DFT results

Within r2SCAN meta-GGA, the (110) Cu<sub>2</sub>HgSiSe<sub>2</sub>S<sub>2</sub> surface in C2 is found to have a surface energy γ of 0.41 J/m2.

the (110) Rh<sub>2</sub>TaGa surface in I4/mmm was studied in r2SCAN meta-GGA, where its surface energy γ equals 2.47 J/m2.

Within r²SCAN+rVV10, the (101) Y<sub>3</sub>SiN<sub>2</sub> surface in Pmmn is found to have a surface energy γ of 1.53 J/m2.

Within r2SCAN meta-GGA, the (211) ordered W<sub>0.125</sub>Mo<sub>0.875</sub> surface in Im-3m is found to have a surface energy γ of 3.21 J/m2.

The (110) face of moganite (SiO<sub>2</sub>) in C2/c was studied in r²SCAN+rVV10, where its surface energy γ equals 1.82 J/m2. Experimentally, SiO2 (amorphous) has a mean surface energy of 0.259 J/m² (296 K, surface enthalpy, dried precipitated silica gel, heat of solution calorimetry).

the (013) V<sub>5</sub>SiC<sub>2</sub> surface in Immm was studied in r2SCAN meta-GGA, where its surface energy γ equals 2.71 J/m2.

Within r²SCAN+rVV10, the (213) Ag<sub>2</sub>CuSbTe<sub>4</sub> surface in I-42m is found to have a surface energy γ of 0.39 J/m2.

Within r2SCAN meta-GGA, the (10-11) Li<sub>8</sub>TaNb<sub>7</sub>O<sub>24</sub> surface in R3 is found to have a surface energy γ of 0.92 J/m2.

The (110) surface of Rb3Pt4Tl4 in I-43m was studied in RPBE, where its surface energy γ equals 0.15 J/m2.

The (0001) surface of HfAl4C4 in P-3m1 was studied in r2SCAN meta-GGA, where its surface energy γ equals 1.21 J/m2.

The (211) surface of V6NiSi in Pm-3 was studied in r2SCAN meta-GGA, where its surface energy γ equals 2.58 J/m2.

the (100) YGa<sub>7</sub>Al<sub>24</sub>N<sub>32</sub> surface in Cm was studied in r2SCAN meta-GGA, where its surface energy γ equals 2.04 J/m2.

Within r2SCAN meta-GGA, the (01-18) surface of Zr5Tl2C3 in R-3m is found to have a surface energy γ of 1.88 J/m2.

the (10-13) KCaPt<sub>6</sub>B<sub>2</sub> surface in P6/mmm was studied in r²SCAN+rVV10, where its surface energy γ equals 1.62 J/m2.

Within r2SCAN meta-GGA, the (112) surface of LiPd2Tl in I4/mmm is found to have a surface energy γ of 0.95 J/m2.

Within r2SCAN meta-GGA, the (331) surface of In2Ge2O7 in Fd-3m (remark: may be polar) is found to have a surface energy γ of 1.61 J/m2.

Within r²SCAN+rVV10, the (100) KCaAsTe<sub>3</sub> surface in P2<sub>1</sub>/c is found to have a surface energy γ of 0.24 J/m2.

Within r2SCAN meta-GGA, the (101) Pd<sub>5</sub>AgP surface in P4/mmm is found to have a surface energy γ of 1.43 J/m2.

Within r2SCAN meta-GGA, the (110) surface of ZnTiN2 in Pna21 is found to have a surface energy γ of 1.67 J/m2.

the (211) La<sub>4</sub>Pb<sub>3</sub> surface in I-43d was studied in r2SCAN meta-GGA, where its surface energy γ equals 0.90 J/m2.

Within r2SCAN meta-GGA, the (101) Y<sub>6</sub>Bi<sub>17</sub>NbO<sub>36</sub> surface in P1 (remark: perhaps lowered by a distortion) is found to have a surface energy γ of 0.58 J/m2.

Within r²SCAN+rVV10, the (001) surface of InTe2 in Cmcm is found to have a surface energy γ of 0.36 J/m2.

the (10-10) NiAs-type NbS surface was studied in r2SCAN meta-GGA, where its surface energy γ equals 0.84 J/m2.

the (02-21) double perovskite La<sub>2</sub>MgGeO<sub>6</sub> surface was studied in r2SCAN meta-GGA, where its surface energy γ equals 1.45 J/m2.

Within r²SCAN+rVV10, the (3-1-21) Ca<sub>3</sub>Al<sub>2</sub>O<sub>6</sub> surface in R3 is found to have a surface energy γ of 1.43 J/m2.

Within r2SCAN meta-GGA, the (100) surface of Mg2Zn3SeS4 in Cm is found to have a surface energy γ of 0.48 J/m2.

the (121) ordered SbTe<sub>0.5</sub>S<sub>2.5</sub> surface in Pmmn was studied in r²SCAN+rVV10 (remark: perhaps lowered by a distortion), where its surface energy γ equals 0.25 J/m2.

the (0001) Y<sub>6</sub>Se<sub>3</sub>S<sub>2</sub> surface in R-3m was studied in r2SCAN meta-GGA, where its surface energy γ equals 1.11 J/m2.

Within r2SCAN meta-GGA, the (311) surface of cubic GeTe in Fm-3m (remark: perhaps lowered by a distortion) is found to have a surface energy γ of 0.24 J/m2.

The (211) surface of LaPt3 in Pm-3m was studied in r2SCAN meta-GGA (remark: perhaps lowered by a distortion), where its surface energy γ equals 1.21 J/m2.

Within r2SCAN meta-GGA, the (100) SrRh<sub>4</sub>Zn<sub>8</sub> surface in I4/mmm is found to have a surface energy γ of 1.18 J/m2.

Within r²SCAN+rVV10, the (010) Cu<sub>2</sub>SnSe<sub>2</sub>S surface in Cmc2<sub>1</sub> is found to have a surface energy γ of 0.46 J/m2.